Sr2FeAlO6 (P4/mmm, no. 123), neutral O vacancy (next to 1 Al and 1 Fe), 40-atom cell, from the pure elements / GGA-PBEsol / formation enthalpy 0.90 eV
Mg3Y3Au2Al (P-62m, no. 189), neutral Mg self-interstitial, 27-atom cell, from the pure elements / SevenNet-0 (machine-learned potential) / formation enthalpy 1.96 eV
ZnBi2O4 (C2/m, no. 12), (010) face, 5.1 Å film / BEEF-vdW / VBM depth below vacuum 5.22 eV
BaAuZn2Si (I4mm, no. 107), (100) face, 6.6 Å film / r²SCAN / avg. NN distance r_NN 2.688 Å / film thickness (nucleus to nucleus) 4.625 Å / shortest interatomic distance 2.437 Å
Ba2HgAsBi (Cc, no. 9), neutral As vacancy, 30-atom cell, from the pure elements / PET-MAD-S 1.6 (machine-learned potential) / formation enthalpy 1.40 eV
BaPtAl2 (Cmcm, no. 63), (001) face, 7.3 Å film / r²SCAN / computed bandgap energy 0.00 eV
Li2Cu2TiS4 (I-42m, no. 121), neutral Cu vacancy, 36-atom cell / r²SCAN (remark: doubtful) / net spin magnetic moment per cell 0.334 μ_B / largest atomic spin magnetic moment 0.057 μ_B
IrSn (P-3m1, no. 164), Li incorporated on the Ir sublattice, 1 in 18 / GGA-PBEsol / energy of substitution -0.39 eV
Nb5Ru3 (Cmmm) / MS-PBEl / DOS near E_F (about ±0.4 eV) 0.773 states/eV per atom
NaC2O2 (P21/c, no. 14), neutral Na vacancy, 40-atom cell / r²SCAN / mean outward relaxation of the nearest neighbours around the defect 0.138 Å / maximum change in position of a host atom 0.274 Å
Mg2Cd3S5 (R-3m), (11-20) surface, 7.5 Å film / LDA / computed bandgap energy 0.60 eV
Cs2NaAs (P63/mmc, no. 194) / r²SCAN+D3(BJ) (remark: doubtful: it includes the strain energy of another functional's geometry) / E_form -0.48 eV/atom
TiMnRhCo (F-43m), (110) surface, 4.2 Å film / AM05 / DOS near E_F (about ±0.2 eV) 0.874 states/eV per atom / spin polarization P close to the Fermi level 3.69 % / largest atomic spin magnetic moment 3.629 μ_B
Ag8In2Sn (C2/m, no. 12), (001) face, 12.7 Å film / MGGAC / DOS near E_F (about ±0.2 eV) 0.334 states/eV per atom
VSe2 (P-6m2, no. 187), free-standing 2D crystal, 4 layers / SCAN+rVV10 / EA 5.27 eV
Ba4SbS2 (Cmcm, no. 63) / r²SCAN / E_form -1.80 eV/atom
HfTi2O6 (P1), neutral O vacancy (site 3 of 6), 36-atom cell, from the pure elements / r²SCAN+rVV10 / formation enthalpy 5.19 eV
TaFe4Al3 (P4/mmm, no. 123) / PBEsol+DMFT / largest persistent d-electron local moment in the paramagnet 0.909 μ_B / highest instantaneous on-site magnetic moment of the d electrons 1.871 μ_B / mass enhancement m*/m 2.108
RuRhAl12 (Amm2, no. 38), neutral interstitial N atom, 28-atom cell, from the pure elements / HSE06 (remark: doubtful: it includes the strain energy of another functional's geometry) / formation enthalpy -1.55 eV
MgPtAgGa (F-43m, no. 216), (110) face, 8.9 Å film / r²SCAN / work function Φ 4.43 eV
rutile TiO2 (P42/mnm, no. 136) / GGA-PBEsol / E_form -3.14 eV/atom [expt.: formation enthalpy -944 kJ/mol (rutile, 298 K)]
SrAl2Te4 (I422, no. 97), (100) face, 4.1 Å film / TASK / EA 2.08 eV
Al5Sb3Se3 (Pmm2, no. 25) / r²SCAN+SOC / computed largest gap near E_F 1.115 eV / computed highest occupied to lowest unoccupied eigenvalue gap 1.115 eV
V7Ru (Im-3m, no. 229), Nb incorporated on the vanadium sublattice (next to 8 V), 1 in 28 / r²SCAN / energy of substitution 0.36 eV
Ca2Rh3As (R-3m), Au substituting for Rh, 1 in 12 / LDA / DOS near E_F (about ±0.4 eV) 0.534 states/eV per atom
NaO2Cl (C2/c, no. 15), (100) face, 5.8 Å film / r²SCAN+rVV10 / VBM depth below vacuum 5.55 eV
ordered Hf0.25Zr0.75Bi (Pmmn, no. 59), Sn incorporated on the Bi sublattice (site 1 of 3), 1 in 16 / LDA / DOS near E_F (about ±0.4 eV) 0.609 states/eV per atom
AsTe2 (P21, no. 4), P incorporated on the Te sublattice (site 2 of 4), 1 in 24 / r²SCAN+D3(BJ) / lattice constant a 4.405 Å / b-axis lattice constant 11.26 Å / c-axis length 7.585 Å / mean dopant-site bond length (CN = 2) 2.362 Å / ΔV/V (per-atom volumes) -1.969 %
LaV6Sn6 (P6/mmm, no. 191) / GGA-PBEsol / lattice constant a 5.490 Å / c-axis length 9.189 Å / calculated density 8.008 g/cc / avg. NN distance r_NN 2.803 Å / shortest interatomic distance 2.745 Å
Ga3Al2N3As2 (R3m, no. 160) / rev-vdW-DF2 / DOS near E_F (about ±0.4 eV) 0.128 states/eV per atom
Ca3PdGa3Ge2 (P-62m), (10-10) surface, 17.9 Å film / r²SCAN / avg. NN distance r_NN 2.766 Å / film thickness (nucleus to nucleus) 17.05 Å / shortest interatomic distance 2.638 Å
Ti5Zn2Ga5 (C2/m, no. 12), neutral Ti vacancy (next to 6 Ga, 2 Ti and 4 Zn), 36-atom cell, from the pure elements / GGA-PBEsol / formation enthalpy 2.21 eV